1. monoclinic HfO2 (P21/c), Si on Hf's site next to interstitial O, charge +1, spin 1/2, about C1 symmetry, nucleus: Hf with 8 O at 2.03 to 2.68 Å, 2.68 Å from the atom with the most spin: PBEsol on HSE06 geometries (remark: the isotropic part lacks core polarization) Hf-177 isotropic HFCC -2.35 MHz, ¹⁷⁷Hf dipolar HFC A_dip (A∥ = A_iso + 2A_dip) -0.29 MHz